According to PBEsol ΔSCF on r2SCAN+rVV10 geometries, a surface Hf atom (bonded to 3 O, 4 F and H; 2.7 Å below the adsorbate-free surface's top heavy atom) beside intact adsorbed Si2H6 on non-crystalline HfO2 carrying 6.7 fluorine atoms per nm² of surface (surface concentration Γ = 0.84 nm⁻²) (remark: its lab check passed, but had no case like this; one small patch, and a learned potential made the glass; the surface is metastable, as it has a lower form; less sure for a transition metal in a compound) has a Hf 4f7/2 core-level shift with respect to the substrate line of 0.79 eV.